{"compound": "CdZn6S7", "space_group": "C2", "system": "neutral interstitial Cu (Cu_i), relative to the pure elements, supercell of 28 atoms", "method": "GGA-PBEsol", "ΔE_f [eV]": 2.75}
{"compound": "NaSrVF6", "space_group": "P312", "system": "neutral Na interstitial, 27-atom cell, from the pure elements", "method": "SOGGA", "remark": "doubtful: it includes the strain energy of another functional's geometry", "ΔE_f [eV]": -0.64}
{"compound": "Y5Pd2Ag", "space_group": "Fmmm", "system": "neutral vacancy on the Pd sublattice (VPd), relative to the pure elements, supercell of 32 atoms", "method": "r²SCAN", "ΔE_f [eV]": 2.61}
{"compound": "Y6ScGaN8", "space_group": "R-3m", "system": "neutral interstitial Li (Li_i), relative to the pure elements, supercell of 48 atoms", "method": "mBEEF", "remark": "doubtful: it includes the strain energy of another functional's geometry", "ΔE_f [eV]": 1.61}
{"compound": "LaAuOS", "space_group": "Cmme", "system": "neutral Ar interstitial, 32-atom cell, from the pure elements", "method": "GGA-PBEsol", "ΔE_f [eV]": 4.26}
{"compound": "Sr2Au3Ga4Bi", "space_group": "P-4m2", "system": "neutral vacancy on the Ga sublattice (VGa) (site 2 of 3), relative to the pure elements, supercell of 30 atoms", "method": "GGA-PBEsol", "remark": "doubtful: it relaxed to a cell whose proportions differ from the given one's by over 8%", "ΔE_f [eV]": 1.41}
{"compound": "Sn4SeTe3", "space_group": "Cmmm", "system": "neutral Se-on-Te antisite defect (SeTe) (site 2 of 2), relative to the pure elements, supercell of 32 atoms", "method": "SG4", "ΔE_f [eV]": -0.33}
{"compound": "SrLa2HfO6", "space_group": "R3", "system": "neutral vacancy on the La sublattice (VLa) (site 1 of 2), relative to the pure elements, supercell of 40 atoms", "method": "GGA-PBEsol", "ΔE_f [eV]": 12.07}
{"compound": "Sc2InAl2N5", "space_group": "Imm2", "system": "neutral Sc-on-Al antisite (site 1 of 2), 50-atom cell, from the pure elements", "method": "TM", "remark": "doubtful: it includes the strain energy of another functional's geometry", "ΔE_f [eV]": -1.20}
{"compound": "Na2HOBr", "space_group": "P21/m", "system": "neutral vacancy on the Na sublattice (VNa) (4-fold site), relative to the pure elements, supercell of 30 atoms", "method": "r²SCAN", "ΔE_f [eV]": 4.36}
{"compound": "TiNbGe", "space_group": "P-62m", "system": "neutral vacancy on the Nb sublattice (VNb), relative to the pure elements, supercell of 27 atoms", "method": "SCAN", "remark": "doubtful: it includes the strain energy of another functional's geometry", "ΔE_f [eV]": 2.75}
{"compound": "V6RhCu", "space_group": "Pm-3", "system": "neutral O interstitial, 32-atom cell, from the pure elements", "method": "r2SCAN+D3(BJ)", "remark": "doubtful: it includes the strain energy of another functional's geometry", "ΔE_f [eV]": -1.79}